First-principles data

At the DD-PBE0 on HSE06 geometries level, a vacancy–H defect pair (V_{Ga}–H_{i}) in wurtzite GaN (#186) (charge 0, spin 1, about Cs symmetry, nucleus: N with 3 Ga at 1.88 to 1.89 Å, 3.41 Å from the atom with the most spin) shows an isotropic ¹⁴N hyperfine coupling a of 9.40 MHz, an axial ¹⁴N hyperfine coupling b (A∥ = a + 2b) of 3.66 MHz, a quadrupole coupling eQVzz/h of ¹⁴N of -0.77 MHz and a net spin on the atom (in its Voronoi cell) of 0.156 electrons.

At the hybrid DFT (HSE06) level, P on Si's site in beta-Si3N4 (P63/m) (charge -2, spin 1/2, about C1 symmetry, nucleus: N with 2 Si at 1.73 Å and 1 P at 1.76 Å, 1.76 Å from the atom with the most spin) (remark: this charge is never the stable one) shows an isotropic ¹⁴N hyperfine coupling a of 1.05 MHz, an axial ¹⁴N hyperfine coupling b (A∥ = a + 2b) of 2.60 MHz, a quadrupole coupling eQVzz/h of ¹⁴N of -2.95 MHz, a field-gradient asymmetry η of 0.50, a net spin on the atom (in its Voronoi cell) of 0.057 electrons and a net s spin on the atom (in its PAW sphere) of 0.001 electrons.

According to PBEsol on HSE06 geometries, a P–H defect pair (P_{Si}–H_{i}) in sinoite (Si2N2O) (charge +1, spin 1/2, about C1 symmetry, nucleus: N with 3 Si at 1.71 to 1.74 Å, 2.54 Å from the atom with the most spin) (remark: this charge is never the stable one) has an isotropic ¹⁴N hyperfine coupling a of 6.05 MHz, an axial ¹⁴N hyperfine coupling b (A∥ = a + 2b) of 2.13 MHz, a quadrupole coupling eQVzz/h of ¹⁴N of -2.08 MHz and a net spin on the atom (in its Voronoi cell) of 0.037 electrons.

At the DD-PBE0 on HSE06 geometries level, an O–vacancy defect pair (O_{N}–V_{Al}) in w-AlN (charge -1, spin 1/2, about C1 symmetry, nucleus: N with 4 Al at 1.88 to 1.90 Å, 2.9 Å from the atom with the most spin) shows an isotropic ¹⁴N hyperfine coupling a of 3.27 MHz, an axial ¹⁴N hyperfine coupling b (A∥ = a + 2b) of 1.76 MHz, a quadrupole coupling eQVzz/h of ¹⁴N of -0.05 MHz and a net spin on the atom (in its Voronoi cell) of 0.029 electrons.

At the hybrid DFT (HSE06) level, a vacancy–H defect pair (V_{B}–H_{i}) in h-BN (at the measured lattice, charge 0, spin 1, about C2v symmetry, nucleus: N with 1 H at 1.02 Å and 2 B at 1.42 Å, 2.76 Å from the atom with the most spin) shows an isotropic ¹⁴N hyperfine coupling a of 6.66 MHz, an axial ¹⁴N hyperfine coupling b (A∥ = a + 2b) of 2.19 MHz, a quadrupole coupling eQVzz/h of ¹⁴N of 1.81 MHz, a field-gradient asymmetry η of 0.67, a net spin on the atom (in its Voronoi cell) of 0.058 electrons and a net s spin on the atom (in its PAW sphere) of 0.006 electrons.

At the r2SCAN on HSE06 geometries level, a N–N defect pair (N_{O}–N_{O}) in α-quartz SiO2 (#154) (charge -1, spin 1/2, about C1 symmetry, nucleus: N with 2 Si at 1.63 to 1.64 Å, part of the defect, 2.68 Å from the atom with the most spin) (remark: HSE06, which gave the structure, may spread the hole too far; in a test radical the isotropic part was over 25% off the all-electron value) shows an isotropic ¹⁴N hyperfine coupling a of 17.3 MHz and an axial ¹⁴N hyperfine coupling b (A∥ = a + 2b) of 18.6 MHz.

At the r2SCAN on HSE06 geometries level, a N–O defect pair (N_{i}–O_{i}) in 4H-SiC (#186) (4H polytype, charge +2, spin 1/2, about Cs symmetry, nucleus: N with 2 C at 1.39 to 1.43 Å and 1 Si at 1.68 Å, part of the defect and with the most spin) (remark: in a test radical the isotropic part was over 25% off the all-electron value) shows an isotropic ¹⁴N hyperfine coupling a of 23.7 MHz and an axial ¹⁴N hyperfine coupling b (A∥ = a + 2b) of 18.9 MHz.